formula; space group; method; volume per atom [Å3/atom]
MoPd₄; I4/m; DFT-r2SCAN; 14.9